Calculated properties

According to r2SCAN, Mo2Ni3Pt3 (R-3m) (1/1 SL) has a DOS within ~0.4 eV of EF of 0.926 states/eV per atom and a spin polarization P close to the Fermi level of 38.56 %.